First-principles data

Task: estimate the SCAN result for rock-salt titanium carbide in Fm-3m.
Answer: density of states N(E) averaged over approximately E_F ± 0.4 eV 0.135 states/eV per atom

Q: What does PET-MAD-S 1.6 (machine-learned potential) give for intermetallic Fr3RbCuAg3 in Fmmm?
A: The maximum zone-centre vibrational frequency of the computational cell is 69.77 cm-1 and the excess enthalpy over a mechanical mixture of Pmmm Fr3RbAg4 and Pmmm Fr3RbCu4 is -0.514 meV per atom.

Q: What does MGGAC give for intermetallic LaTi2Rh2 in I4/mmm?
A: The density of states N(E) averaged over approximately E_F ± 0.4 eV is 0.892 states/eV per atom.

Q: What does MACE-MPA-0 (machine-learned potential) give for CoPd3 in C2/m?
A: The cell volume per atom is 14.5 Å^3/atom.